Simulation summary

[r2SCAN] ThMn2GeC (Cmcm, No. 63): calculated band gap = 0.00 eV
[HSE06] 2H-BaMnO3 (P63/mmc): calculated band gap = 3.98 eV
[HSE06+D3] strontium iodate (Sr(IO3)2) (P-3, No. 147): calculated band gap = 5.38 eV
[r2SCAN] NaAu5In6 (P6/mmm): calculated band gap = 0.00 eV
[HSE06] (HClO)(IClO) (P21, No. 4): calculated band gap = 2.23 eV
[HSEsol] Cs5PtCl3 (P-62m, No. 189): calculated band gap = 2.20 eV
[r2SCAN+rVV10] Ba2BiRhN2 (Cmmm, No. 65), spin-restricted: calculated band gap = 0.00 eV
[r2SCAN] Fe6PtAl (R-3m, No. 166): calculated band gap = 0.00 eV
[HSEsol] Cs2PdI2Cl4 (I4/mmm): calculated band gap = 1.76 eV
[r2SCAN+rVV10] calcium chloride iodide (CaICl) (P3m1, No. 156): calculated band gap = 4.27 eV
[GW (G₀W₀@r2SCAN)] Li10Ti3Si2O15 (Cmc21, No. 36), start: r²SCAN: calculated band gap = 7.58 eV
[G0W0 with spin-orbit coupling] CsAuF4 (Immm): calculated band gap = 6.48 eV